Compound	Symmetry	System	Functional	Remark	Result	experiment
wurtzite InP	P63mc, No. 186	+4.5% shear strain between [11-20] and [1-100]	PBE	-	mean distance to the nearest neighbour 2.566 Å; shortest distance from P to its first shell of neighbours 2.566 Å; longest distance from P to its first shell of neighbours 2.592 Å	-
TaAs	P-6m2	-	PET-MAD-S 1.6 (machine-learned potential)	-	volume 17.3 Å³/atom	-
ordered Hf0.5Ti0.5Si	Cmmm, No. 65	-	PBE	-	volume 16.2 Å³/atom	-
TiRh2Al	P4/mmm, No. 123	-	PBE	-	density of states within about 0.2 eV of the Fermi level 0.844 states/eV per atom; mean Fermi velocity 2.897 10⁵ m/s	-
Hf2Zr2Se5Te3	Pm	-	PBE+D3(BJ)	-	shortest distance from Zr to its first shell of neighbours 2.667 Å; longest distance from Zr to its first shell of neighbours 2.918 Å	-
Cs2InSbBr6	Fm-3m	-3% biaxial strain in the (111) plane, other dimensions held	PET-OMat-S (machine-learned potential)	-	energy relative to the unstrained cell 7.863 meV/atom; mean in-plane stress, positive in tension -1.129 GPa	-
CuAu-ordered Ga0.5Al0.5N	-	-	WC	-	theoretical band gap 2.59 eV	-
HfSSe	R3m, No. 160	-	optB88-vdW	-	volume 23.7 Å³/atom	-
ordered Sn0.125Ge0.875	Pmm2, No. 25	-	rSCAN	doubtful: it includes the strain energy of another functional's geometry	energy of formation 0.04 eV/atom	-
Hf5CuSn3	P63/mcm, No. 193	-	WC	-	density of states within about 0.4 eV of the Fermi level 0.707 states/eV per atom	-
Ga5B2N7	R3m, No. 160	-	PET-OMat-S (machine-learned potential)	-	lowest optical phonon at the zone centre (negative if imaginary) 68.17 cm⁻¹	-
TaCrMoC3	P3m1, No. 156	-	PBE	-	volume 10.1 Å³/atom	-
Al4Te2SeS	Pm, No. 6	-	LDA	-	volume 26.3 Å³/atom	-
ordered Ga0.75Al0.25As	Amm2, No. 38	at 8 GPa	GFN1-xTB (tight binding)	-	volume 21.1 Å³/atom	-
SnZrO3	R3m, No. 160	-	PBE+D3(BJ)-ATM	-	volume 14.7 Å³/atom	-
InGaAsSb	Pmm2, No. 25	+3% biaxial strain in the (001) plane	PBEsol+D3(BJ)	-	energy relative to the unstrained cell 11.59 meV/atom; mean in-plane stress, positive in tension 2.073 GPa	-
Pb4SnS4Se	R3m, No. 160	-1.6% biaxial strain in the (11-20) plane	PBE	-	lattice constant a 4.217 Å; lattice constant c 51.29 Å; density 7.182 g/cm³; mean distance to the nearest neighbour 2.944 Å; shortest distance from Se to its first shell of neighbours 3.039 Å; longest distance from Se to its first shell of neighbours 3.075 Å	-
Sr3Zr3Co2Ni2	Cm	+0.5% biaxial strain in the (100) plane	PBEsol	-	theoretical band gap 0.00 eV	-
W4S5Se3	Pm	+3% biaxial strain in the (001) plane	GFN1-xTB (tight binding)	doubtful: it relaxed to a cell whose proportions differ from the given one's by over 8%	hole mass (harmonic mean over directions) 0.599 m_e; energy relative to the unstrained cell 20.90 meV/atom; mean in-plane stress, positive in tension 6.014 GPa	-
trigonal Te	P3121	-1.5% biaxial strain in the (10-10) plane	PBE	-	lattice constant c 5.868 Å; density 6.115 g/cm³; mean distance to the nearest neighbour 2.887 Å; shortest distance from Te to its first shell of neighbours 2.883 Å; longest distance from Te to its first shell of neighbours 2.894 Å; strain normal to the (10-10) plane 1.867 %	unstrained Te (hexagonal (trigonal symmetry), P3121): a = 4.45, c = 5.91 Å; unstrained Te (hexagonal-rhombohedral, metallic, P3121): density = 6.24 g/cm³
IrNi3Ge2Si2	Pm	-	MACE-MPA-0 (machine-learned potential)	-	bulk modulus 153 GPa	-
TiIr2NiSi4	Pm	-	PET-OMat-S (machine-learned potential)	without LO-TO splitting	top optical phonon 429 cm-1	-
Co3NiTe4	P2/m, No. 10	-	MACE-MPA-0 (machine-learned potential)	-	volume 18.0 Å³/atom	-
Mg3Zn5O8	Cm	-1% uniaxial strain along [100]	rigid-ion Morse (force field)	-	volume 11.8 Å³/atom	-
MoSiC2	P63mc, No. 186	-	PET-OMat-S (machine-learned potential)	-	lowest optical phonon at the zone centre (negative if imaginary) 75.23 cm⁻¹	-
Ge5Si9	Cm, No. 8	+1.2% shear strain between [001] and [010]	GFN1-xTB (tight binding)	-	hole mass (harmonic mean over directions) 0.257 m_e; energy relative to the unstrained cell 0.504 meV/atom; shear stress 0.584 GPa	-
alpha-quartz SiO2	P3121	-	HSE03	-	theoretical band gap 7.26 eV	band gap = 9.0 eV (quartz, approximate)
cubic CdS	F-43m, No. 216	-	LDA	doubtful	mean electronic relative permittivity 6.867; long-wavelength refractive index (mean over directions) 2.620	electronic permittivity = 5.27 (zincblende), refractive index = 2.5 (hawleyite, at 589 nm)
SnCdSe2	-	sheet, +3% uniaxial strain along a shortest lattice vector	r2SCAN	doubtful	electron affinity 4.22 eV	-
ZnSnO3	R32	-	rigid-ion Morse (force field)	-	elastic constant C44 74.62 GPa; Poisson's ratio (Hill average) 0.296; longitudinal speed of sound in a polycrystal 6.143 km/s; transverse speed of sound in a polycrystal 3.308 km/s; elastic Debye temperature 492.3 K	-
CrNbO4	I-4m2, No. 119	+1% biaxial strain in the (001) plane	revTPSS	-	density of states within about 0.2 eV of the Fermi level 0.056 states/eV per atom; spin polarisation near the Fermi level 72.48 %; largest spin moment on one atom 2.791 μB	-
CrSb	Cmcm, No. 63	-	MS2	-	density of states within about 0.4 eV of the Fermi level 0.505 states/eV per atom; spin polarisation near the Fermi level 36.74 %; largest spin moment on one atom 2.991 μB	CrSb (P63/mmc): ordered moment = 2.7 μB (for Cr, 298 K, neutron diffraction)